Calculated properties

Within r²SCAN, a (10-10) film of GeHf$_6$Sn$_2$ (≈13-Å-thick layer, indices in the ordered crystal's lattice basis) is found to have a density of states within about 0.2 eV of the Fermi level of 0.701 states/eV per atom.
The (001) facet of SbVZr (I4/mmm, tetragonal) (14.3 Å thick) was studied in PET-OMAD-S (machine-learned potential), where its surface energy equals 1.20 J/m².
Within HSE, the (010) facet of CaCu$_2$Mg$_5$ (Immm, orthorhombic) (4.1 Å thick) is found to have a work function of 3.11 eV.
Within r²SCAN, the (100) facet of BeCa$_2$N$_2$ (I4/mmm, tetragonal) (5.3 Å thick) is found to have a mean distance to the nearest neighbour of 1.833 Å, a distance between the film's outermost nuclei of 3.825 Å and a shortest distance between two atoms of 1.538 Å.
The (110) facet of Ca$_2$YZn$_3$ (P4/mmm, tetragonal) (5.0 Å thick) was studied in GGA-PBEsol, where its work function equals 3.10 eV.
Mg substituting for Ag (next to 8 Ag and 4 Ga) in Ag6GaAl (P4/mmm) (1 in 24) was studied in GGA-PBEsol, where its density of states within about 0.4 eV of the Fermi level equals 0.301 states/eV per atom.
Within r²SCAN, a (10-10) film of CO$_2$Zr$_6$ (thickness: approx. 15 Å, indexing: ordered cell, substitution: S for outermost O) is found to have a density of states within about 0.2 eV of the Fermi level of 0.847 states/eV per atom.
Within HSE, the (101) facet of Cl$_2$Cs$_2$F$_4$Se (I4/m, tetragonal) (17.4 Å thick) is found to have an ionization potential of 6.69 eV.
The (010) facet of AlInTe$_3$ (P2$_1$/c, monoclinic) (12.2 Å thick) was studied in LDA, where its ionization potential equals 5.72 eV.
A sheet of S$_5$Ta (P2$_1$/m, monoclinic) (1-layer slab) was studied in rVV10 (remark: doubtful), where its work function equals 5.03 eV.
Within HSE, the (100) facet of Pb$_2$SSe$_2$Sn (Imm2, orthorhombic) (4.2 Å thick) is found to have a calculated band gap of 1.99 eV.
LuAg2O4 (I41/a) was studied in SevenNet-0 (machine-learned potential), where its bulk modulus equals 119 GPa.
Ga$_2$In$_5$Se$_2$Te$_5$ (Cm, monoclinic) was studied in GGA-PBEsol, where its density of states within about 0.4 eV of the Fermi level equals 0.410 states/eV per atom.
Within GGA-PBEsol, the neutral palladium vacancy (V$_\text{Pd}$) (11-fold site) in PdPtSi (Cm, monoclinic) (periodic cell with 27 atoms) is found to have a density of states within about 0.4 eV of the Fermi level of 0.212 states/eV per atom.
Within r²SCAN, a (110) film of CoGaSc$_2$ (thickness ≈ 9 Å, Al substituted for the outermost Ga) is found to have a density of states within about 0.2 eV of the Fermi level of 0.843 states/eV per atom.
Within r2SCAN+D3(BJ)-ATM, a substitutional niobium impurity at the lutetium site (Nb$_\text{Lu}$) in zircon lutetium vanadate (1/6 substitution) is found to have a substitution energy of 4.91 eV.